{"formula": "RbCaSb", "sg": "P4/nmm", "case": "(100) surface, 8.0 Å film", "xc": "DFT-r2SCAN", "VBM depth below vacuum [eV]": 3.58}